According to DFT (LDA), Ca$_2$HfZrO$_6$ (C2/m) has a formation energy of -3.7 eV/atom. At the rev-vdW-DF2 level, La$_4$TeSe$_3$At$_4$ (Cm) shows a formation energy of -1.7 eV/atom. At the DFT-PBEsol level, VO$_2$ (vanadium dioxide) (P6$_3$mc) (remark: doubtful: it includes the strain energy of another functional's geometry) shows a formation energy of -2.3 eV/atom. As measured, V2O4 (P21/c) has a formation enthalpy of -342 kcal/mol, or -2.47 eV/atom (298 K). At the r2SCAN+SOC level, Ti3Mo3C4N2 (P4mm) shows a formation energy of -0.7 eV/atom. At the r2SCAN+SOC level, RuNbCN (Amm2) shows a formation energy of -0.2 eV/atom. At the hybrid DFT (HSE06) level, ScV2Ga4 (I4/mmm) shows a formation energy of -0.5 eV/atom. According to DFT (r2SCAN), K$_3$Lu$_3$Se$_2$S$_4$ (C2/m) has a formation energy of -2.1 eV/atom. According to MS-PBEl, Ag$_2$CuPSe$_4$ (I$\bar{4}$) has a formation energy of -0.1 eV/atom. According to DFT-PBEsol, Ti4CoCuAl4 (Amm2) has a formation energy of -0.4 eV/atom. According to DFT-PBEsol, Ti$_4$CP$_2$N (P$\bar{3}$m1) has a formation energy of -1.3 eV/atom. At the MACE-MPA-0 (machine-learned potential) level, AuCu3O2 (P2) shows a formation energy of -0.4 eV/atom. According to hybrid DFT (HSE06), MgRh$_2$Al (P4/mmm) (remark: doubtful: it includes the strain energy of another functional's geometry) has a formation energy of -1.1 eV/atom. At the hybrid DFT (HSE06) level, TaMoCoPt (Pmmm) shows a formation energy of -0.2 eV/atom. At the r2SCAN+SOC level, In$_4$N$_2$PAs (R3m) shows a formation energy of 0.0 eV/atom. At the DFT-PBEsol level, LiAg$_2$La$_3$O$_6$ (C2/m) shows a formation energy of -2.4 eV/atom. According to optB86b-vdW, Sn$_6$Se$_2$Te$_3$S (C2) (remark: doubtful: it includes the strain energy of another functional's geometry) has a formation energy of -0.4 eV/atom. According to DFT (r2SCAN), Au4InPd7 (P-43m) has a formation energy of 0.2 eV/atom. At the hybrid DFT (HSE06) level, NbSi$_5$C$_6$ (P3m1) (remark: doubtful: it includes the strain energy of another functional's geometry) shows a formation energy of -0.1 eV/atom. According to DFT (r2SCAN), Ba$_2$Pd$_3$Ga (Pmm2) has a formation energy of -0.6 eV/atom. According to r2SCAN+SOC, MgTa$_3$B$_8$ (P6/mmm) has a formation energy of -0.6 eV/atom. According to r2SCAN+SOC, Ge$_3$Si$_3$C$_2$ (Pmm2) has a formation energy of 0.4 eV/atom. According to DFT (r2SCAN), BaSrCl4 (P4/nmm) (2 + 2 superlattice) has a formation energy of -2.9 eV/atom. According to LAK, Rb2TeCl4I2 (I4/m) (remark: doubtful: it includes the strain energy of another functional's geometry) has a formation energy of -1.4 eV/atom. At the DFT-PBEsol level, HgSnSeTe (P3m1) shows a formation energy of -0.1 eV/atom.